{"formula": "Ga2GeTe", "sg": "I-42d", "case": "N on Ge's site, in the growth that favours it most", "xc": "r2SCAN+rVV10 with HSE06 band edges", "formation energy for EF in the middle of the band gap [eV]": 2.32}